DFT results

When hexagonal LaMn₆Sn₄Ge₂ (P6/mmm, #191) is calculated with r²SCAN, the density of states at the Fermi level is 0.65 per eV per atom.
We ran r²SCAN on CdSiN2 (I-42d) and found that its bulk modulus K is 193 GPa.
We ran r²SCAN on monoclinic (H₃O)Zr₂(PO₄)₃ (C2, #5) and found that its theoretical bandgap is 5.0 eV.
When monoclinic Li₅PaSe₅ (C2/m, #12) is calculated with r²SCAN, the electron effective mass for density of states calculations is 17 m_e, the effective density of states in the conduction band at 300 K is 1.7e+21 cm^-3, the energy separation between the two lowest conduction bands is 0.00 eV, the hole effective mass mp* is 0.94 m_e, the mh* (DOS) is 4.1 m_e and the effective density of states at the valence band edge at 300 K is 2.1e+20 cm^-3.
We ran r²SCAN on orthorhombic AgCu₂F₅ (Cmcm, #63) and found that its electron effective mass along the c axis is 2.8 m_e and its me* along a is 3.5 m_e.
When hexagonal BaNb₁₀SiO₁₉ (P6₃, #173) is calculated with HSE06, the theoretical smallest direct gap is 1.21 eV.
We ran r²SCAN+rVV10 on monoclinic TlGeCl₂F (P2₁/m, #11) and found that its electric field gradient Vzz at Cl is 11.5 ×10²¹ V/m², its (Vxx − Vyy)/Vzz at the Cl site is 0.12, its Cl quadrupolar coupling constant CQ (absolute value) is 22.7 MHz, its highest ν_NQR(Cl) is 11.4 MHz, its electric field gradient Vzz at F is 11.3 ×10²¹ V/m² and its (Vxx − Vyy)/Vzz at the F site is 0.01.
When orthorhombic RhBi₂ (Pnnm, #58) is calculated with r²SCAN+rVV10, the formation enthalpy is -0.2 eV/atom.
We ran r²SCAN on monoclinic Sr₂CdRhO₆ (P2₁/c, #14) and found that its 4d orbital population per Cd atom (occupied states) is 9.9, its band center ε_4d − E_VBM of occupied Cd states is -6.60 eV, its 4d orbital population per Rh atom (occupied states) is 6.4, its band center ε_4d − E_VBM of occupied Rh states is -4.57 eV, its 2p orbital population per O atom (occupied states) is 5.1 and its band center ε_2p − E_VBM of occupied O states is -1.91 eV.
When monoclinic NiAsSe (P2₁/c, #14) is calculated with r²SCAN, the net magnetization is 0.038 T and the degree of spin polarisation at the Fermi energy is -8 %.
When triclinic NaCo₂As₃O₁₀ (P1̄, #2) is calculated with r²SCAN+U, the elastic stiffness C24 is 12.1 GPa, the elastic stiffness C25 is 15.1 GPa, the elastic stiffness C26 is -6.1 GPa, the elastic stiffness C34 is 8.2 GPa, the elastic stiffness C35 is 19.6 GPa and the elastic stiffness C36 is 0.9 GPa.
We ran r²SCAN+U on LaCrIrO6 (P-31c) and found that its 5d orbital population per Ir atom (occupied states) is 6.1, its band center ε_5d − E_VBM of occupied Ir states is -4.87 eV, its 2p orbital population per O atom (occupied states) is 4.8 and its band center ε_2p − E_VBM of occupied O states is -3.52 eV.
We ran r²SCAN+U+rVV10 on Rb3V2Cl9 (P63/mmc) and found that its valence band edge splitting ΔEv between spin channels is 1.07 eV and its opposite-spin conduction band edge above the CBM is 1.08 eV.
When orthorhombic FrPbF₅ (Imma, #74) is calculated with HSE06, the theoretical smallest direct gap is 4.63 eV, the theoretical band gap with SOC is 4.34 eV and the theoretical direct band gap with SOC is 4.34 eV.
When RbKHgSe (F-43m) is calculated with HSE06, the theoretical smallest direct gap is 2.65 eV, the theoretical band gap with SOC is 2.40 eV and the theoretical direct band gap with SOC is 2.40 eV.
We ran r²SCAN+rVV10 on triclinic C₁₈H₁₀F₂N₂O₄ (P1̄, #2) and found that its average net Bader charge per C atom is 0.37 e, its average net Bader charge per H atom is 0.20 e, its average net Bader charge per O atom is -1.18 e, its average net Bader charge per N atom is -1.30 e and its average net Bader charge per F atom is -0.68 e.